Computed values

## the reaction MoCl4(g) + 2 SiH4(g) → Mo(s) + 2 SiCl2(g) + 4 H2(g)
ωB97M-V with measured sublimation enthalpies results
remark: this method missed its lab check
Δ<sub>r</sub>H(298 K): -0.88 eV